compound, symmetry, functional, result
Mg2Sr, "Fd-3m, cubic", r2SCAN, imaginary part of the dielectric constant due to interband transitions at 0.5 eV 54; imaginary part of the dielectric constant due to interband transitions at 0.75 eV 57; imaginary part of the dielectric constant due to interband transitions at 1 eV 38; imaginary part of the dielectric constant due to interband transitions at 1.25 eV 21; imaginary part of the dielectric constant due to interband transitions at 1.5 eV 13; imaginary part of the dielectric constant due to interband transitions at 2 eV 5.4
HfRu2Ti3, "P4/mmm, tetragonal", r2SCAN, imaginary part of the dielectric constant due to interband transitions at 3 eV 25; imaginary part of the dielectric constant due to interband transitions at 5 eV 12
ZrTi2Nb, Pmma, r2SCAN, imaginary part of the dielectric constant due to interband transitions at 3 eV 18; imaginary part of the dielectric constant due to interband transitions at 5 eV 9.7
NiSb5Ti10, "I422, tetragonal", r2SCAN, imaginary part of the dielectric constant due to interband transitions at 0.5 eV 76; imaginary part of the dielectric constant due to interband transitions at 0.75 eV 48; imaginary part of the dielectric constant due to interband transitions at 1 eV 36; imaginary part of the dielectric constant due to interband transitions at 1.25 eV 31; imaginary part of the dielectric constant due to interband transitions at 1.5 eV 20; imaginary part of the dielectric constant due to interband transitions at 2 eV 14
AuSn2Sr, "P2_1/m, monoclinic", r2SCAN, imaginary part of the dielectric constant due to interband transitions at 3 eV 15; imaginary part of the dielectric constant due to interband transitions at 5 eV 5.3
Mg2Pd3Sr, "P6/mmm, hexagonal", r2SCAN, imaginary part of the dielectric constant due to interband transitions at 3 eV 7.0; imaginary part of the dielectric constant due to interband transitions at 5 eV 4.2
MgNi4B, P6/mmm, r2SCAN, imaginary part of the dielectric constant due to interband transitions at 3 eV 9.6; imaginary part of the dielectric constant due to interband transitions at 5 eV 6.1
distrontium germanide, "P6_3/mmc, hexagonal", r2SCAN, imaginary part of the dielectric constant due to interband transitions at 3 eV 8.1; imaginary part of the dielectric constant due to interband transitions at 5 eV 6.5
Al2MgPd2Zn, "P-3m1, trigonal", r2SCAN, imaginary part of the dielectric constant due to interband transitions at 0.5 eV 62; imaginary part of the dielectric constant due to interband transitions at 0.75 eV 31; imaginary part of the dielectric constant due to interband transitions at 1 eV 20; imaginary part of the dielectric constant due to interband transitions at 1.25 eV 18; imaginary part of the dielectric constant due to interband transitions at 1.5 eV 15; imaginary part of the dielectric constant due to interband transitions at 2 eV 17
PdSb2Ti6, "P-62m, hexagonal", r2SCAN, imaginary part of the dielectric constant due to interband transitions at 3 eV 18; imaginary part of the dielectric constant due to interband transitions at 5 eV 9.5
hexagonal zirconium ruthenium phosphide, -, r2SCAN, imaginary part of the dielectric constant due to interband transitions at 3 eV 20; imaginary part of the dielectric constant due to interband transitions at 5 eV 9.5
YPtCuIn, F-43m, r2SCAN, imaginary part of the dielectric constant due to interband transitions at 3 eV 7.6; imaginary part of the dielectric constant due to interband transitions at 5 eV 7.4
HfVZn4, F-43m, r2SCAN, imaginary part of the dielectric constant due to interband transitions at 0.5 eV 28; imaginary part of the dielectric constant due to interband transitions at 0.75 eV 36; imaginary part of the dielectric constant due to interband transitions at 1 eV 26; imaginary part of the dielectric constant due to interband transitions at 1.25 eV 20; imaginary part of the dielectric constant due to interband transitions at 1.5 eV 26; imaginary part of the dielectric constant due to interband transitions at 2 eV 31
Ga2Sn, "Fd-3m, cubic", r2SCAN, imaginary part of the dielectric constant due to interband transitions at 3 eV 4.2; imaginary part of the dielectric constant due to interband transitions at 5 eV 0.97
Rh3PdSn4, Pm, r2SCAN, imaginary part of the dielectric constant due to interband transitions at 3 eV 12; imaginary part of the dielectric constant due to interband transitions at 5 eV 9.9
Al3Ba3Ga2, "Cmcm, orthorhombic", r2SCAN, imaginary part of the dielectric constant due to interband transitions at 0.5 eV 35; imaginary part of the dielectric constant due to interband transitions at 0.75 eV 21; imaginary part of the dielectric constant due to interband transitions at 1 eV 20; imaginary part of the dielectric constant due to interband transitions at 1.25 eV 17; imaginary part of the dielectric constant due to interband transitions at 1.5 eV 17; imaginary part of the dielectric constant due to interband transitions at 2 eV 17
BiSr3Te4, "I4/mmm, tetragonal", r2SCAN+rVV10, imaginary part of the dielectric constant due to interband transitions at 0.5 eV 0.43; imaginary part of the dielectric constant due to interband transitions at 0.75 eV 0.15; imaginary part of the dielectric constant due to interband transitions at 1 eV 0.10; imaginary part of the dielectric constant due to interband transitions at 1.25 eV 0.06; imaginary part of the dielectric constant due to interband transitions at 1.5 eV 0.05; imaginary part of the dielectric constant due to interband transitions at 2 eV 0.02
Au4Ga2Sn5, "C2/m, monoclinic", r2SCAN, imaginary part of the dielectric constant due to interband transitions at 0.5 eV 181; imaginary part of the dielectric constant due to interband transitions at 0.75 eV 95; imaginary part of the dielectric constant due to interband transitions at 1 eV 62; imaginary part of the dielectric constant due to interband transitions at 1.25 eV 43; imaginary part of the dielectric constant due to interband transitions at 1.5 eV 32; imaginary part of the dielectric constant due to interband transitions at 2 eV 19
L10 CdPt, -, r2SCAN, imaginary part of the dielectric constant due to interband transitions at 0.5 eV 7.5; imaginary part of the dielectric constant due to interband transitions at 0.75 eV 7.3; imaginary part of the dielectric constant due to interband transitions at 1 eV 10; imaginary part of the dielectric constant due to interband transitions at 1.25 eV 15; imaginary part of the dielectric constant due to interband transitions at 1.5 eV 15; imaginary part of the dielectric constant due to interband transitions at 2 eV 14
CoNiSi4Th2, "Amm2, orthorhombic", r2SCAN, imaginary part of the dielectric constant due to interband transitions at 3 eV 12; imaginary part of the dielectric constant due to interband transitions at 5 eV 12
BaSn2Te4, "I422, tetragonal", r2SCAN+rVV10, imaginary part of the dielectric constant due to interband transitions at 3 eV 5.7; imaginary part of the dielectric constant due to interband transitions at 5 eV 11
WFe5, P4/mmm, r2SCAN, imaginary part of the dielectric constant due to interband transitions at 3 eV 20; imaginary part of the dielectric constant due to interband transitions at 5 eV 8.7
C6NbTi5, "C2/m, monoclinic", r2SCAN, imaginary part of the dielectric constant due to interband transitions at 3 eV 25; imaginary part of the dielectric constant due to interband transitions at 5 eV 11
tetragonal europium titanium oxide, -, r2SCAN, imaginary part of the dielectric constant due to interband transitions at 0.5 eV 27; imaginary part of the dielectric constant due to interband transitions at 0.75 eV 15; imaginary part of the dielectric constant due to interband transitions at 1 eV 6.4; imaginary part of the dielectric constant due to interband transitions at 1.25 eV 3.3; imaginary part of the dielectric constant due to interband transitions at 1.5 eV 2.5; imaginary part of the dielectric constant due to interband transitions at 2 eV 1.2
ZrBi4, I-42m, r2SCAN+rVV10, imaginary part of the dielectric constant due to interband transitions at 0.5 eV 57; imaginary part of the dielectric constant due to interband transitions at 0.75 eV 54; imaginary part of the dielectric constant due to interband transitions at 1 eV 41; imaginary part of the dielectric constant due to interband transitions at 1.25 eV 43; imaginary part of the dielectric constant due to interband transitions at 1.5 eV 36; imaginary part of the dielectric constant due to interband transitions at 2 eV 26
CaCuGe3Sr, "Fmmm, orthorhombic", r2SCAN, imaginary part of the dielectric constant due to interband transitions at 0.5 eV 18; imaginary part of the dielectric constant due to interband transitions at 0.75 eV 20; imaginary part of the dielectric constant due to interband transitions at 1 eV 11; imaginary part of the dielectric constant due to interband transitions at 1.25 eV 11; imaginary part of the dielectric constant due to interband transitions at 1.5 eV 11; imaginary part of the dielectric constant due to interband transitions at 2 eV 19
MnNi2Rh, P4/mmm, r2SCAN, imaginary part of the dielectric constant due to interband transitions at 3 eV 18; imaginary part of the dielectric constant due to interband transitions at 5 eV 6.0
RhTa5, "C2/m, monoclinic", r2SCAN, imaginary part of the dielectric constant due to interband transitions at 3 eV 16; imaginary part of the dielectric constant due to interband transitions at 5 eV 13
Cu2NiZn9, "P-1, triclinic", r2SCAN, imaginary part of the dielectric constant due to interband transitions at 0.5 eV 46; imaginary part of the dielectric constant due to interband transitions at 0.75 eV 18; imaginary part of the dielectric constant due to interband transitions at 1 eV 13; imaginary part of the dielectric constant due to interband transitions at 1.25 eV 15; imaginary part of the dielectric constant due to interband transitions at 1.5 eV 25; imaginary part of the dielectric constant due to interband transitions at 2 eV 24
GeSiTi4, "P4/mcc, tetragonal", r2SCAN, imaginary part of the dielectric constant due to interband transitions at 3 eV 14; imaginary part of the dielectric constant due to interband transitions at 5 eV 12
Al9Y11Zn4, "Cmmm, orthorhombic", r2SCAN, imaginary part of the dielectric constant due to interband transitions at 3 eV 15; imaginary part of the dielectric constant due to interband transitions at 5 eV 6.1
CaCu4Sb2, R-3m, r2SCAN, imaginary part of the dielectric constant due to interband transitions at 0.5 eV 12; imaginary part of the dielectric constant due to interband transitions at 0.75 eV 7.7; imaginary part of the dielectric constant due to interband transitions at 1 eV 7.8; imaginary part of the dielectric constant due to interband transitions at 1.25 eV 6.9; imaginary part of the dielectric constant due to interband transitions at 1.5 eV 10; imaginary part of the dielectric constant due to interband transitions at 2 eV 20